Calculated properties

r²SCAN gives Li3Fe3Te2O12 (P1, #1) an E_form of -1.60 eV atom⁻¹. r²SCAN predicts that MnIr2 (Pnma) has a magnetic moment per atom of 0.00 Bohr magnetons per atom. HSE06 with spin-orbit coupling gives KTlTe2 (I4/mcm) a difference between the direct and fundamental band gaps (HSE06+SOC) of 0.53 eV and a HSE06 energy gap without minus with spin-orbit interaction of 0.17 eV. r²SCAN gives PaB2O5 (I41/amd, #141) a volumetric mass density of 5.37 g/cm3, a signed distance to the hull of all other phases (positive above) of 13 meV/atom and an energy of cohesion of 7.14 eV atom⁻¹. HSE06 gives Fe3Cr7O16 (P1, #1) a computed smallest valence-to-conduction band separation at the same k-point of 1.33 eV and a volumetric mass density of 5.11 g/cm3. r²SCAN gives Cu2Sc3F15 (P2/m, #10) a volumetric mass density of 2.93 g/cm3, a signed distance to the hull of all other phases (positive above) of 29 meV/atom and an energy of cohesion of 4.83 eV atom⁻¹. r²SCAN gives LaMo2Al4 (I4/mmm, #139) a computed E_gap of 0.00 eV. r²SCAN gives LiRhZn2 (Fm-3m, #225) a shear modulus of elasticity of 39 GPa and an elastic modulus of 105 GPa.